Computed values

We ran RPBE on r2SCAN geometries on chromium diffusing by the vacancy mechanism in ScAl (Pm$\bar{3}$m) (on Al's site, paired with a vacancy of Al) (remark: not checked against measurements) and found that its solute–vacancy binding enthalpy at 0 K (positive when the pair is bound) is -0.05 eV.

We ran optB86b-vdW on r2SCAN geometries on Mn migration by the vacancy mechanism in MoC (P-6m2) (on C's site, paired with a vacancy of C) (remark: not checked against measurements) and found that its solute–vacancy binding enthalpy at 0 K (positive when the pair is bound) is 0.29 eV.

When Sc migration by the vacancy mechanism in HfC (Fm-3m) (on Hf's site, paired with a vacancy of Hf) is calculated with optB86b-vdW on r2SCAN geometries (remark: not checked against measurements), the solute–vacancy binding enthalpy at 0 K (positive when the pair is bound) is 0.57 eV.

We ran optB86b-vdW on r2SCAN geometries on yttrium diffusing by the vacancy mechanism in TiSi (titanium monosilicide) (Pnma) (on Ti's site, paired with a vacancy of Ti, axes b < c < a) (remark: not checked against measurements) and found that its solute–vacancy binding enthalpy at 0 K (positive when the pair is bound) is 0.09 eV.

We ran PBEsol on r2SCAN geometries on Mo migration by the vacancy mechanism in Nb4N3 (I4/mmm) (on Nb's site, paired with a vacancy of Nb) (remark: not checked against measurements) and found that its solute–vacancy binding enthalpy at 0 K (positive when the pair is bound) is -0.01 eV.

When indium diffusing by the vacancy mechanism in RuSi (ruthenium monosilicide) (Pm$\bar{3}$m) (on Si's site, paired with a vacancy of Si) is calculated with PBEsol on r2SCAN geometries (remark: not checked against measurements), the solute–vacancy binding enthalpy at 0 K (positive when the pair is bound) is 0.12 eV.

We ran PBEsol on r2SCAN geometries on K migration by the vacancy mechanism in NiAl (Pm-3m) (on Ni's site, paired with a vacancy of Ni) (remark: not checked against measurements; may not be converged with the cell's size) and found that its solute–vacancy binding enthalpy at 0 K (positive when the pair is bound) is 0.24 eV.

When hafnium diffusing by the vacancy mechanism in OsAl (Pm$\bar{3}$m) (starting from Hf on Os's site and a vacancy of Os, whose lowest pair has Hf moved to Al's site) is calculated with PBEsol on r2SCAN geometries (remark: not checked against measurements; the host rearranges differently round the pair and the lone vacancy), the solute–vacancy binding enthalpy at 0 K (positive when the pair is bound) is 0.54 eV.

We ran PBEsol on r2SCAN geometries on beryllium diffusing by the vacancy mechanism in TiC (titanium carbide) (Fm$\bar{3}$m) (on C's site, paired with a vacancy of C) (remark: not checked against measurements) and found that its solute–vacancy binding enthalpy at 0 K (positive when the pair is bound) is 0.13 eV.

When Fe migration by the vacancy mechanism in RhAl (Pm-3m) (on Al's site, paired with a vacancy of Al) is calculated with r²SCAN (remark: not checked against measurements), the solute–vacancy binding enthalpy at 0 K (positive when the pair is bound) is -0.05 eV.

When Hf migration by the vacancy mechanism in ZrN (Fm-3m) (on Zr's site, paired with a vacancy of Zr) is calculated with PBEsol on r2SCAN geometries (remark: not checked against measurements), the solute–vacancy binding enthalpy at 0 K (positive when the pair is bound) is 0.05 eV.

We ran RPBE on r2SCAN geometries on sodium diffusing by the vacancy mechanism in TaN (tantalum nitride) (P$\bar{6}$m2) (on Ta's site, paired with a vacancy of Ta) (remark: not checked against measurements; a structure wasn't relaxed in its final electronic state) and found that its solute–vacancy binding enthalpy at 0 K (positive when the pair is bound) is 0.85 eV.

We ran PBEsol on r2SCAN geometries on Ir migration by the vacancy mechanism in RuAl (Pm-3m) (on Al's site, paired with a vacancy of Al) (remark: not checked against measurements; the vacancy wasn't relaxed in its final electronic state; in the lowest pair an atom of Ru has filled the Al vacancy and left its own site empty) and found that its solute–vacancy binding enthalpy at 0 K (positive when the pair is bound) is 1.01 eV.

We ran PBEsol on r2SCAN geometries on silicon diffusing by the vacancy mechanism in PtAl$_2$ (platinum dialuminide) (Fm$\bar{3}$m) (on Al's site, paired with a vacancy of Al) (remark: not checked against measurements) and found that its solute–vacancy binding enthalpy at 0 K (positive when the pair is bound) is 0.13 eV.

We ran optB86b-vdW on r2SCAN geometries on zinc diffusing by the vacancy mechanism in Ru$_2$Al$_3$ (I4/mmm) (on Al's site, paired with a vacancy of Al) (remark: not checked against measurements) and found that its solute–vacancy binding enthalpy at 0 K (positive when the pair is bound) is -0.01 eV.

When zirconium diffusing by the vacancy mechanism in TaB$_2$ (tantalum diboride) (P6/mmm) (on Ta's site, paired with a vacancy of Ta) is calculated with PBEsol on r2SCAN geometries (remark: not checked against measurements), the solute–vacancy binding enthalpy at 0 K (positive when the pair is bound) is 0.00 eV.